DFT results

- C2/m β-Ga$_{2}$O$_{3}$ with 1.67% B substitution on the Ga sublattice (6.3×10²⁰ dopants/cm³), periodic array of neutral dopants, site beside 4 O, at the undoped r2SCAN lattice, site symmetry m: r²SCAN (remark: not checked against measurements; another form is close in energy, and other methods may prefer it) mean NN distance d$_{NN}$ of B 1.684 Å, shortest B nearest-neighbor distance 1.388 Å, d$_{max}$(B–NN) 2.522 Å, shift of B away from its nominal lattice site 0.57 Å, ⟨d$_{NN}$⟩ of the replaced atom in the pure host 1.847 Å, average linear lattice strain if the cell were allowed to relax -0.128 %